DFT results

Crystal; Space group; Case; Theory; Remark; Result
MgPd14In; P4/mmm; neutral Pd vacancy (site 1 of 5), 32-atom cell; r2SCAN; -; "mean radial shift ⟨Δr⟩ of the defect's first neighbours (negative if inward) -0.038 Å; largest displacement of a host atom 0.049 Å"
Ru₅AuGa₆; Immm, orthorhombic; neutral Ga vacancy (next to 1 Au, 6 Ga and 7 Ru), supercell size: 24 atoms; r2SCAN; doubtful: the result may have an error that comes from the set-up or the analysis; mean radial shift ⟨Δr⟩ of the defect's first neighbours (negative if inward) -0.015 Å
AuAgTe₄; P2/c, monoclinic; neutral Ag-on-Au antisite, supercell size: 24 atoms; PBEsol; -; "mean radial shift ⟨Δr⟩ of the defect's first neighbours (negative if inward) 0.026 Å; largest displacement of a host atom 0.033 Å"
In₂Ga₄PAs₅; P3m1, trigonal; neutral As-on-Ga antisite (site 3 of 4), supercell size: 36 atoms; r2SCAN; -; "mean radial shift ⟨Δr⟩ of the defect's first neighbours (negative if inward) 0.144 Å; largest displacement of a host atom 0.155 Å"
Ti3Mo4RuN8; Cm; neutral N vacancy (site 5 of 8), 32-atom cell; r2SCAN; -; "mean radial shift ⟨Δr⟩ of the defect's first neighbours (negative if inward) 0.031 Å; largest displacement of a host atom 0.088 Å"
double perovskite Ba₂LiOsO₆; -; neutral Li-on-Os antisite, supercell size: 40 atoms; r2SCAN; -; "mean radial shift ⟨Δr⟩ of the defect's first neighbours (negative if inward) 0.173 Å; largest displacement of a host atom 0.217 Å"
CrGa2AlO6; R3; neutral Ga vacancy (site 2 of 2), 40-atom cell; r2SCAN; -; "mean radial shift ⟨Δr⟩ of the defect's first neighbours (negative if inward) 0.158 Å; largest displacement of a host atom 0.216 Å"
tetragonal dimagnesium cobalt pentahydride; -; neutral Mg-on-Co antisite, supercell size: 32 atoms; r2SCAN; -; "mean radial shift ⟨Δr⟩ of the defect's first neighbours (negative if inward) 0.231 Å; largest displacement of a host atom 0.415 Å"
Pd₆Cu₂Ge; P-62m, hexagonal; neutral Cu-on-Pd antisite (13-fold site), supercell size: 27 atoms; r2SCAN; -; "mean radial shift ⟨Δr⟩ of the defect's first neighbours (negative if inward) -0.026 Å; largest displacement of a host atom 0.077 Å"
Ca₂La₄As₃N₂; I4/mmm, tetragonal; neutral La vacancy, supercell size: 33 atoms; r2SCAN; -; "mean radial shift ⟨Δr⟩ of the defect's first neighbours (negative if inward) 0.215 Å; largest displacement of a host atom 0.678 Å"
Mg₂SiTe₄; I-42m, tetragonal; neutral Si vacancy, supercell size: 56 atoms; r2SCAN; -; "mean radial shift ⟨Δr⟩ of the defect's first neighbours (negative if inward) -0.271 Å; largest displacement of a host atom 0.598 Å"
SnSi₆CGe₆; P1, triclinic; neutral Ge vacancy (site 6 of 6), supercell size: 28 atoms; r2SCAN; -; "mean radial shift ⟨Δr⟩ of the defect's first neighbours (negative if inward) -0.408 Å; largest displacement of a host atom 1.337 Å"